DFT results

HfMo$_{6}$P$_{4}$ (#187) by r2SCAN → average volume per atom 15 A^3/atom
Hf$_{2}$SnS$_{5}$Se (#156), -3% biaxial strain in the (0001) plane by TASK → directionally averaged hole effective mass (harmonic mean) 0.336 m₀
Nb$_{2}$PbO$_{6}$ (#15) by r2SCAN → ⟨d⟩ from the Pb site to its 4 NNs 2.383 Å
MgCu$_{2}$TiSe$_{4}$ (#82) by r2SCAN (remark: doubtful) → directionally averaged hole effective mass (harmonic mean) 1.141 m₀
Sr$_{3}$ZrFe$_{2}$O$_{9}$ (#123) by r2SCAN → formation energy -2.7 eV/atom
LaLuSc$_{2}$Se$_{6}$ (#156), -3% uniaxial strain along [1-100] by PBEsol → mean ε$_{trans}$ 1.920 %
Yb$_{2}$AgAuIn$_{4}$ (#38), -1.5% uniaxial strain along [010] by r2SCAN → average volume per atom 23 A^3/atom
ordered Cd$_{0.5}$Zn$_{0.5}$S$_{0.5}$Se$_{0.5}$ (#25) by PBEsol → lattice parameter a 4.013 Å, b 4.038 Å, cell parameter along the c axis 11.59 Å, D$_{calc}$ 5.108 g/cm3, mean nearest-neighbor separation 2.452 Å